Compound	Symmetry	Theory	Real relative permittivity (n² − k²) at 633 nm	Imaginary part of the dielectric function at 633 nm
SrZn2In2	I4/mmm	r²SCAN	-8.1	18
filled skutterudite NdRu₄Sb₁₂	-	r²SCAN	17	19
Sc6Au5Zn	Cmmm	r²SCAN	-2.7	8.3
tetragonal Ca₂HfPt₇P₃	I-4m2	r²SCAN	1.3	19
tetragonal FeCoPt₂	P4/mmm	r²SCAN	-1.3	32
BaRhPd2Ga4	R-3m	r²SCAN	-3.9	14
tetragonal Ca₂Pt₅Si₂	P4/mmm	r²SCAN	-7.8	29
orthorhombic Y₆In₅Al	Cmmm	r²SCAN	-4.0	26
HfTa5Mo4	P4/mmm	r²SCAN	0.31	19
tetragonal HfNiP₂	P4/nmm	r²SCAN	-1.6	19
tetragonal Y₂Rh₃CuSi₄	P-4m2	r²SCAN	-5.5	10
tetragonal Ca₂Ir₂GeSi	P4mm	r²SCAN	3.0	15